First-principles data

[r2SCAN-L] Ni6InSn (P-6m2, No. 187), palladium on the nickel site (Pd_Ni) (site 2 of 2), 1 of 18 replaced (remark: doubtful: it includes the strain energy of another functional's geometry): substitution energy = -0.17 eV